At the r2SCAN+D3(BJ) level, Bi2SeS3 (space group Cm, No. 8) shows an orientationally averaged effective hole mass (harmonic average) of 0.323 mₑ and an alloy formation enthalpy from the C2/m parent compounds BiSe2 and BiS2 of 4.048 meV atom⁻¹.
At the HSE06 level, CdBe2Se2S (space group Cc, No. 9) shows an orientationally averaged effective hole mass (harmonic average) of 0.467 mₑ and an alloy formation enthalpy from the Cc parent compounds CdBe2S3 and CdBe2Se3 of 7.024 meV atom⁻¹.
According to rVV10, SnB2O3F2 (space group P31m) has an orientationally averaged effective hole mass (harmonic average) of 1.535 mₑ, a G_VRH of 50.53 GPa, a Young's modulus E in the Hill approximation of 122.5 GPa, a second-order elastic constant C11 of 228.8 GPa and a second-order elastic constant C12 of 62.57 GPa.
According to MS-PBEl, Cu2SiSSe2 (space group Cmc21, No. 36) has an orientationally averaged effective hole mass (harmonic average) of 0.707 mₑ.
At the SCAN+rVV10 level, Rb3TaSe2Po2 (space group Fmm2, No. 42) shows an orientationally averaged effective hole mass (harmonic average) of 0.848 mₑ.
According to PBEsol, Mg2Cd5HgS8 (space group Fmm2, No. 42) has an orientationally averaged effective hole mass (harmonic average) of 0.358 mₑ and an alloy formation enthalpy from the P-4m2 parent compounds MgCd3S4 and MgHg3S4 of 0.509 meV atom⁻¹.
At the r2SCAN+D3(BJ)-ATM level, Mg5VO6 (space group C2/m, No. 12) (remark: doubtful) shows an orientationally averaged effective hole mass (harmonic average) of 5.522 mₑ.
At the PBEsol level, Al2SeS2 (space group Cc, No. 9) (remark: doubtful: it relaxed to a cell whose proportions differ from the given one's by over 8%) shows an orientationally averaged effective hole mass (harmonic average) of 1.111 mₑ and an alloy formation enthalpy from the Imm2 parent compounds Al2S3 and Al2Se3 of 4.762 meV atom⁻¹.
At the optPBE-vdW level, Be3ZnTe2S2 (space group Cmm2, No. 35) shows an orientationally averaged effective hole mass (harmonic average) of 0.340 mₑ, a G_VRH of 39.84 GPa, a Young's modulus E in the Hill approximation of 98.97 GPa, a frequency of the highest optical mode at Γ in the computed cell of 548.4 cm-1, an alloy formation enthalpy from the P-43m parent compounds Be3ZnTe4 and Be3ZnS4 of 91.24 meV atom⁻¹ and an isotropic Poisson ratio (VRH) of 0.242.
At the BEEF-vdW level, a two-dimensional structure of HfSeHBr (space group R3m, No. 160) (1 layer) shows an orientationally averaged effective hole mass (harmonic average) of 0.561 mₑ.
At the PBEsol level, YSc2InN4 (space group C2/m, No. 12) shows an orientationally averaged effective hole mass (harmonic average) of 0.541 mₑ, a G_VRH of 122.4 GPa, a Young's modulus E in the Hill approximation of 302.3 GPa, an isotropic Poisson ratio (VRH) of 0.235, a polycrystalline longitudinal sound velocity of 7.744 km/s and a transverse wave speed cT in a polycrystalline solid of 4.559 km/s.
At the PBEsol level, Rb2PdO2 (space group Cmc21, No. 36) shows an orientationally averaged effective hole mass (harmonic average) of 2.068 mₑ, a G_VRH of 17.37 GPa, a Young's modulus E in the Hill approximation of 47.24 GPa, an isotropic Poisson ratio (VRH) of 0.360 and a polycrystalline longitudinal sound velocity of 3.725 km/s.